Simulation summary

* dissociative electron capture by gaseous AsO2I to give AsO2 + I⁻: PBE0-D3(BJ)//ωB97X-D3(BJ) (remark: not checked against measurements) thermochemical threshold E_th(0 K) -1.37 eV
* gaseous PFBr2⁻, doublet, anion of: dibromofluorophosphine: ωB97X-D3(BJ) ZPE correction 0.099 eV
* gaseous C6H6O3P (SMILES [O]P(=O)(O)c1ccccc1): ωB97M-V//ωB97X-D3(BJ) (remark: not checked against measurements; a ground state's spin is unsure) adiabatic ionization energy 9.51 eV
* bare cubic TaN(100), distorted, reaction Ru(dmpd)2 → C14H21Ru* + H* (by C-H scission, on the surface's metal atoms; Ru(dmpd)2 = bis(2,4-dimethylpentadienyl)ruthenium), 1.54 nm² cell, gas at 10 Pa: transition-state theory on rev-vdW-DF2//r²SCAN+rVV10 (remark: this method missed its lab check on sticking probabilities; includes a rearrangement of the surface; its electronic state is in doubt; other bonds change too; the adsorbed molecule has a nearly broken bond; the ideal slab's distortion is peculiar to this cell) Arrhenius activation energy for reaction from the adsorbed state (250 °C) 0.17 eV, log10 of the forward rate constant from the adsorbed state (s⁻¹) at 250 °C 11.5